{"compound": "HfNi4P2", "space_group": "P42/mnm", "method": "r2SCAN", "mean on-site interatomic force constant (IFC) for Hf [N/m]": 135, "mean on-site interatomic force constant (IFC) for Ni [N/m]": 162, "mean on-site interatomic force constant (IFC) for P [N/m]": 215}
{"compound": "Ni2Ga3", "space_group": "P-3m1, #164", "method": "r2SCAN", "mean on-site interatomic force constant (IFC) for Ni [N/m]": 139, "mean on-site interatomic force constant (IFC) for Ga [N/m]": 129}
{"compound": "BaCaZnAs2", "space_group": "Cmc21, #36", "method": "r²SCAN+rVV10", "mean on-site interatomic force constant (IFC) for Ba [N/m]": 66, "mean on-site interatomic force constant (IFC) for Ca [N/m]": 88, "mean on-site interatomic force constant (IFC) for Zn [N/m]": 71, "mean on-site interatomic force constant (IFC) for As [N/m]": 99}
{"compound": "ScGeSbO6", "space_group": "P42nm", "method": "r2SCAN", "mean on-site interatomic force constant (IFC) for Sc [N/m]": 281, "mean on-site interatomic force constant (IFC) for Ge [N/m]": 369, "mean on-site interatomic force constant (IFC) for Sb [N/m]": 560, "mean on-site interatomic force constant (IFC) for O [N/m]": 248}
{"compound": "Ag3Mg4F12", "space_group": "Im-3", "method": "r2SCAN", "mean on-site interatomic force constant (IFC) for Ag [N/m]": 96, "mean on-site interatomic force constant (IFC) for Mg [N/m]": 179, "mean on-site interatomic force constant (IFC) for F [N/m]": 99}
{"compound": "MnZrTe3", "space_group": "P21/m, #11", "method": "r²SCAN+rVV10", "mean on-site interatomic force constant (IFC) for Mn [N/m]": 56, "mean on-site interatomic force constant (IFC) for Zr [N/m]": 137, "mean on-site interatomic force constant (IFC) for Te [N/m]": 100}
{"compound": "BeO (beryllium oxide)", "space_group": "P63/m, #176", "method": "r2SCAN", "mean on-site interatomic force constant (IFC) for Be [N/m]": 280, "mean on-site interatomic force constant (IFC) for O [N/m]": 330}
{"compound": "FrBaSbS4", "space_group": "P21/m, #11", "method": "r²SCAN+rVV10", "mean on-site interatomic force constant (IFC) for Fr [N/m]": 26, "mean on-site interatomic force constant (IFC) for Ba [N/m]": 65, "mean on-site interatomic force constant (IFC) for Sb [N/m]": 325, "mean on-site interatomic force constant (IFC) for S [N/m]": 106}
{"compound": "C8H14O12Sr2", "space_group": "P21/c, #14", "method": "r²SCAN+rVV10", "mean on-site interatomic force constant (IFC) for Sr [N/m]": 126, "mean on-site interatomic force constant (IFC) for H [N/m]": 247, "mean on-site interatomic force constant (IFC) for C [N/m]": 826, "mean on-site interatomic force constant (IFC) for O [N/m]": 456}
{"compound": "CaLaPS", "space_group": "R3m, #160", "method": "r²SCAN+rVV10", "mean on-site interatomic force constant (IFC) for Ca [N/m]": 76, "mean on-site interatomic force constant (IFC) for La [N/m]": 128, "mean on-site interatomic force constant (IFC) for P [N/m]": 109, "mean on-site interatomic force constant (IFC) for S [N/m]": 75}
{"compound": "Sr5O(PO4)3", "space_group": "P63/m, #176", "method": "r2SCAN", "mean on-site interatomic force constant (IFC) for Sr [N/m]": 120, "mean on-site interatomic force constant (IFC) for P [N/m]": 1010, "mean on-site interatomic force constant (IFC) for O [N/m]": 297}
{"compound": "Al2TiBr8", "space_group": "Pnnm", "method": "r²SCAN+U+rVV10", "mean on-site interatomic force constant (IFC) for Al [N/m]": 207, "mean on-site interatomic force constant (IFC) for Ti [N/m]": 106, "mean on-site interatomic force constant (IFC) for Br [N/m]": 84}
{"compound": "HgMoO4 (mercury(II) molybdate)", "space_group": "C2/c, #15", "method": "r2SCAN", "mean on-site interatomic force constant (IFC) for Hg [N/m]": 200, "mean on-site interatomic force constant (IFC) for Mo [N/m]": 749, "mean on-site interatomic force constant (IFC) for O [N/m]": 247}
{"compound": "LaAu", "space_group": "Cmcm", "method": "r2SCAN", "mean on-site interatomic force constant (IFC) for La [N/m]": 72, "mean on-site interatomic force constant (IFC) for Au [N/m]": 56}
{"compound": "Ge3Sb4O12", "space_group": "I-43d, #220", "method": "r2SCAN", "mean on-site interatomic force constant (IFC) for Ge [N/m]": 563, "mean on-site interatomic force constant (IFC) for Sb [N/m]": 288, "mean on-site interatomic force constant (IFC) for O [N/m]": 239}
{"compound": "Ba2SnSb2", "space_group": "Cmc21, #36", "method": "r²SCAN+rVV10", "mean on-site interatomic force constant (IFC) for Ba [N/m]": 52, "mean on-site interatomic force constant (IFC) for Sn [N/m]": 87, "mean on-site interatomic force constant (IFC) for Sb [N/m]": 75}